First-principles data

Task: estimate the r²SCAN+rVV10 result for wurtzite GaN with Sc on 16.7% of the cation sites ((0001) film at -2% biaxial strain, one quasi-random Ga40Sc8N48 cell, uniform polarization reversal through the layered hexagonal structure) (remark: this method missed its lab check; real films switch at far lower fields).
Answer: forward intrinsic coercive field (maximum-slope estimate from the switching path) 43.2 MV/cm and Ec,int from the path's maximum slope, backward direction 44.1 MV/cm

Task: estimate the PBEsol result for Zn,O-codoped wurtzite Al0.75Sc0.25N with 2.08% of the cation sites occupied by Zn and 2.08% of the anion sites by O (fully relaxed, one Al35Sc12ZnN47O SQS, uniform switching through the layered hexagonal (P6_3/mmc) structure) (remark: the same calculation in r2SCAN+rVV10 missed its lab check; real films switch at far lower fields).
Answer: forward intrinsic coercive field (maximum-slope estimate from the switching path) 13.8 MV/cm and Ec,int from the path's maximum slope, backward direction 13.5 MV/cm

Q: What does PBEsol give for wurtzite GaN with a Sc cation site fraction of 50% and every dopant column along c fully occupied (free of stress, Ga24Sc24N48 per cell, coherent 180° polarization switching through the hexagonal layered form) (remark: the same calculation in r2SCAN+rVV10 missed its lab check; real films switch at far lower fields)?
A: The forward intrinsic coercive field (maximum-slope estimate from the switching path) is 9.3 MV/cm and the Ec,int from the path's maximum slope, backward direction is 9.3 MV/cm.

Q: What does r2SCAN give for polar orthorhombic (Pca21) ZrO2 with Cr on 12.5% of the cation sites and compensating vacancies on 3.12% of the O sites (stress-free, one quasi-random Zr28Cr4O62 cell, uniform polarization reversal with oxygen crossing the cation planes, through Pbcm) (remark: the same calculation in r2SCAN+rVV10 missed its lab check; includes an atom's hop to another site; real films switch at far lower fields)?
A: The forward intrinsic coercive field (maximum-slope estimate from the switching path) is 20.2 MV/cm and the Ec,int from the path's maximum slope, backward direction is 21.6 MV/cm.

Q: What does r2SCAN give for polar orthorhombic (Pca21) HfO2 with Gd on 12.5% of the cation sites and Nb on 12.5% of the cation sites (stress-free, one quasi-random Hf24Gd4Nb4O64 cell, uniform polarization reversal with the polar and spacer layers swapping roles) (remark: the same calculation in r2SCAN+rVV10 missed its lab check; real films switch at far lower fields)?
A: The forward intrinsic coercive field (maximum-slope estimate from the switching path) is 7.6 MV/cm and the Ec,int from the path's maximum slope, backward direction is 12.0 MV/cm.

Q: What does LDA give for polar orthorhombic (Pca21) Hf0.5Zr0.5O2 with Ca on 6.25% of the cation sites and Nb on 12.5% of the cation sites (no applied stress, one quasirandom Hf13Zr13Nb4Ca2O64 supercell, single-domain homogeneous reversal, Pbcm-mediated, O crossing from one side of the cation planes to the other) (remark: the same calculation in r2SCAN+rVV10 missed its lab check; real films switch at far lower fields)?
A: The forward intrinsic coercive field (maximum-slope estimate from the switching path) is 17.5 MV/cm and the Ec,int from the path's maximum slope, backward direction is 20.7 MV/cm.

Q: What does r2SCAN give for polar orthorhombic (Pca21) ZrO2 ((111) film at +3% biaxial strain, uniform polarization reversal with the polar and spacer layers swapping roles) (remark: the same calculation in r2SCAN+rVV10 missed its lab check; another path to the same state is lower; real films switch at far lower fields)?
A: The forward intrinsic coercive field (maximum-slope estimate from the switching path) is 10.0 MV/cm and the Ec,int from the path's maximum slope, backward direction is 10.0 MV/cm.

Task: estimate the PBEsol result for polar orthorhombic (Pca21) Hf0.5Zr0.5O2 with Y on 6.25% of the cation sites and compensating vacancies on 1.56% of the O sites (biaxially strained (-1%) (111) film, single Hf15Zr15Y2O63 SQS, coherent polarization reversal, O-crossing path through Pbcm (cation planes traversed)) (remark: the same calculation in r2SCAN+rVV10 missed its lab check; real films switch at far lower fields).
Answer: forward intrinsic coercive field (maximum-slope estimate from the switching path) 17.0 MV/cm and Ec,int from the path's maximum slope, backward direction 16.1 MV/cm

Q: What does LDA give for La–Gd co-doped polar o-phase HfO2 (Pca2_1) with La on 6.25% and Gd on 6.25% of cation sites, compensated by vacancies on 3.12% of O sites (no applied stress, one quasirandom Hf28La2Gd2O62 supercell, single-domain homogeneous reversal, Pbcm-mediated, O crossing from one side of the cation planes to the other) (remark: the same calculation in r2SCAN+rVV10 missed its lab check; real films switch at far lower fields)?
A: The forward intrinsic coercive field (maximum-slope estimate from the switching path) is 27.1 MV/cm and the Ec,int from the path's maximum slope, backward direction is 17.0 MV/cm.

Q: What does LDA give for Al0.75Sc0.25N (wurtzite), Zr content 12.5% of cation sites, compensating cation vacancies 4.17% of cation sites (fully relaxed, one Al28Sc12Zr6N48 SQS, uniform switching through the layered hexagonal (P6_3/mmc) structure) (remark: the same calculation in r2SCAN+rVV10 missed its lab check; real films switch at far lower fields)?
A: The forward intrinsic coercive field (maximum-slope estimate from the switching path) is 6.2 MV/cm and the Ec,int from the path's maximum slope, backward direction is 3.5 MV/cm.

Q: What does PBEsol give for polar orthorhombic (Pca21) Hf0.5Zr0.5O2 with Sc on 6.25% of the cation sites and compensating vacancies on 1.56% of the O sites (zero stress, single Hf15Zr15Sc2O63 SQS cell, homogeneous polarization switching with polar and spacer layers interchanged) (remark: the same calculation in r2SCAN+rVV10 missed its lab check; another path to the same state is lower; real films switch at far lower fields)?
A: The forward intrinsic coercive field (maximum-slope estimate from the switching path) is 16.9 MV/cm and the Ec,int from the path's maximum slope, backward direction is 14.5 MV/cm.

Task: estimate the r²SCAN+rVV10 result for Y–Sc co-doped polar o-phase ZrO2 (Pca2_1) with Y on 3.12% and Sc on 3.12% of cation sites, compensated by vacancies on 1.56% of O sites (zero stress, single Zr30YScO63 SQS, homogeneous polarization switching via the tetragonal phase) (remark: this method missed its lab check; real films switch at far lower fields).
Answer: forward intrinsic coercive field (maximum-slope estimate from the switching path) 8.4 MV/cm and Ec,int from the path's maximum slope, backward direction 7.4 MV/cm

Task: estimate the PBEsol result for polar orthorhombic (Pca21) ZrO2 with Ba on 3.12% of the cation sites and compensating vacancies on 1.56% of the O sites (biaxially strained (+1%) (001) film, single Zr31BaO63 SQS, coherent polarization reversal by exchange of the polar and nonpolar spacer layers) (remark: the same calculation in r2SCAN+rVV10 missed its lab check; real films switch at far lower fields).
Answer: forward intrinsic coercive field (maximum-slope estimate from the switching path) 15.9 MV/cm and Ec,int from the path's maximum slope, backward direction 11.4 MV/cm

Task: estimate the LDA result for polar orthorhombic (Pca21) ZrO2 with Sb on 12.5% of the cation sites and compensating vacancies on 3.12% of the O sites (zero stress, single Zr28Sb4O62 SQS cell, homogeneous polarization switching with polar and spacer layers interchanged) (remark: the same calculation in r2SCAN+rVV10 missed its lab check; real films switch at far lower fields).
Answer: forward intrinsic coercive field (maximum-slope estimate from the switching path) 7.7 MV/cm and Ec,int from the path's maximum slope, backward direction 5.7 MV/cm

Task: estimate the r2SCAN result for polar orthorhombic (Pca21) ZrO2 with Zn on 6.25% of the cation sites and compensating vacancies on 3.12% of the O sites (zero stress, single Zr30Zn2O62 SQS, homogeneous polarization switching via the tetragonal phase) (remark: the same calculation in r2SCAN+rVV10 missed its lab check; real films switch at far lower fields).
Answer: forward intrinsic coercive field (maximum-slope estimate from the switching path) 5.3 MV/cm and Ec,int from the path's maximum slope, backward direction 7.1 MV/cm

Task: estimate the r2SCAN result for polar orthorhombic (Pca21) HfO2 with Ba on 3.12% of the cation sites and compensating vacancies on 1.56% of the O sites (biaxially strained (+2%) (111) film, single Hf31BaO63 SQS, coherent polarization reversal by exchange of the polar and nonpolar spacer layers) (remark: the same calculation in r2SCAN+rVV10 missed its lab check; real films switch at far lower fields).
Answer: forward intrinsic coercive field (maximum-slope estimate from the switching path) 9.2 MV/cm and Ec,int from the path's maximum slope, backward direction 8.7 MV/cm

Q: What does PBEsol give for wurtzite GaN with Mg on 25% of the cation sites and Ti on 25% of the cation sites (stress-free, one quasi-random Ga24Mg12Ti12N48 cell, uniform polarization reversal through the layered hexagonal structure) (remark: the same calculation in r2SCAN+rVV10 missed its lab check; real films switch at far lower fields)?
A: The forward intrinsic coercive field (maximum-slope estimate from the switching path) is 15.8 MV/cm and the Ec,int from the path's maximum slope, backward direction is 13.9 MV/cm.

Task: estimate the LDA result for Pca21-phase HfO2 with tin on 6.25% of its cation sites and charge-uncompensated vacancies on 3.12% of its O sites (zero stress, single Hf30Sn2O62 SQS, homogeneous polarization switching via the tetragonal phase) (remark: the same calculation in r2SCAN+rVV10 missed its lab check; the tetragonal structure is distorted; real films switch at far lower fields).
Answer: forward intrinsic coercive field (maximum-slope estimate from the switching path) 16.0 MV/cm and Ec,int from the path's maximum slope, backward direction 10.1 MV/cm

Q: What does r²SCAN+rVV10 give for wurtzite Al0.67Sc0.33N with 8.33% B on the cation sublattice ((0001) film, -2% biaxial strain, Al28Sc16B4N48 SQS cell, homogeneous polarization switching via the h-BN-like structure) (remark: this method missed its lab check; real films switch at far lower fields)?
A: The forward intrinsic coercive field (maximum-slope estimate from the switching path) is 25.9 MV/cm and the Ec,int from the path's maximum slope, backward direction is 42.5 MV/cm.

Task: estimate the r2SCAN result for polar o-Hf0.5Zr0.5O2 with 9.38% of the cations replaced by Ti (zero stress, single Zr15Hf14Ti3O64 SQS cell, homogeneous polarization switching with polar and spacer layers interchanged) (remark: the same calculation in r2SCAN+rVV10 missed its lab check; another path to the same state is lower; real films switch at far lower fields).
Answer: forward intrinsic coercive field (maximum-slope estimate from the switching path) 8.5 MV/cm and Ec,int from the path's maximum slope, backward direction 8.8 MV/cm

Q: What does PBEsol give for polar orthorhombic (Pca21) Hf0.5Zr0.5O2 with Gd on 12.5% of the cation sites and Nb on 12.5% of the cation sites (stress-free, one quasi-random Hf12Zr12Gd4Nb4O64 cell, uniform polarization reversal with oxygen crossing the cation planes, through Pbcm) (remark: the same calculation in r2SCAN+rVV10 missed its lab check; real films switch at far lower fields)?
A: The forward intrinsic coercive field (maximum-slope estimate from the switching path) is 14.6 MV/cm and the Ec,int from the path's maximum slope, backward direction is 15.4 MV/cm.

Task: estimate the LDA result for Nb,N-codoped polar orthorhombic HfO2 (Pca2₁) with Nb on 6.25% of cation sites and N on 3.12% of anion sites (zero stress, single Hf30Nb2O62N2 SQS cell, homogeneous polarization switching with polar and spacer layers interchanged) (remark: the same calculation in r2SCAN+rVV10 missed its lab check; real films switch at far lower fields).
Answer: forward intrinsic coercive field (maximum-slope estimate from the switching path) 19.4 MV/cm and Ec,int from the path's maximum slope, backward direction 19.8 MV/cm

Q: What does LDA give for wurtzite GaN co-doped with Zn (25% of cation sites) and Ti (25% of cation sites) (fully relaxed, one Ga24Zn12Ti12N48 SQS, uniform switching through the layered hexagonal (P6_3/mmc) structure) (remark: the same calculation in r2SCAN+rVV10 missed its lab check; real films switch at far lower fields)?
A: The forward intrinsic coercive field (maximum-slope estimate from the switching path) is 20.9 MV/cm and the Ec,int from the path's maximum slope, backward direction is 19.5 MV/cm.

Task: estimate the PBEsol result for Ga,F-codoped polar orthorhombic Hf0.5Zr0.5O2 (Pca2₁) with Ga on 6.25% of cation sites and F on 3.12% of anion sites (no applied stress, one quasirandom Hf15Zr15Ga2O62F2 supercell, single-domain homogeneous reversal, Pbcm-mediated, O crossing from one side of the cation planes to the other) (remark: the same calculation in r2SCAN+rVV10 missed its lab check; real films switch at far lower fields).
Answer: forward intrinsic coercive field (maximum-slope estimate from the switching path) 13.1 MV/cm and Ec,int from the path's maximum slope, backward direction 13.4 MV/cm